DFT results

Crystal & Space group & Case & Method & Distance between lithium and its closest atom in the bulk, charge +1 [angstrom] & Löwdin charge of Li in the bulk, charge state +1 [e] \\
\hline
cubic Ga1 P1 & F-43m, No. 216 & interstitial Li atom at the P-type core of a perfect 60-degree dislocation, Burgers vector 1/2⟨110⟩, line along ⟨110⟩, glide plane (111), core structure: glide set, with a 5/7 ring and a single period, one defect per 15.4 Å of line & r²SCAN & 2.39 & 0.77 \\